First-principles data

CdGeAs0.5P1.5 [I-42d], random alloy; HSE06; energy gap to the conduction band edge at the zone-boundary point k = (0.5, 0.5, 0) 1.78 eV
MgAl₂O₄ spinel, electron self-trapping; r2SCAN (remark: no self-trapped carrier was found); energy gain of the trapped state over the delocalized state 0.00 eV